B interstitial at the coincidence-site-lattice interface between tetragonal MoSi2(110) and Ti-terminated TiN(111), solute coverage 1 atom per 0.71 nm², 4:9 coincidence cell, 0.1° rotation, TiN strained 0.9% and 0.6%; DFT (PBEsol) (remark: not checked against measurements; an idealized interface, with no sites tried inside the TiN); lowest segregation energy relative to an interstitial site in bulk MoSi2 (negative = favored): -1.81 eV